First-principles data

FeRh3Al2 [P4/mmm], Mn substituting for Fe, 1 in 4; r²SCAN+rVV10; energy of substitution: -0.8 eV